1. amorphous InGaZnO4 with a surface OH density of 6.9 nm⁻², band of the O-H stretch of weakly hydrogen-bonded OH bonded to Ga (one mode per cell) at the reacting site after the step O-ZrCl3* + H2O → O-ZrCl2(OH)* + HCl (earlier: ZrCl4 binds at O-H and loses Cl as HCl), 1.2 nm² cell: r2SCAN+rVV10 (remark: not checked against measurements; one small patch, and a learned potential made the glass; other bonds also changed, which the equation doesn't show; the product may have lower forms) IR band intensity per simulation cell (electric field along the surface normal) 1.5 km/mol
2. bare Co(0001), band of the bend of NH bonded to C and two Co (mixed with the bend of CH bonded to two C; C-C stretch of CH bonded to two C; the 2nd highest in wavenumber of 3 such; one mode per cell) at the reacting site after the step aniline → NHPh* + H* (aniline dissociates at a bond to H), 0.8 nm² cell: rev-vdW-DF2 (remark: not checked against measurements; the product may have lower forms) IR band intensity per simulation cell (electric field along the surface normal) 1.8 km/mol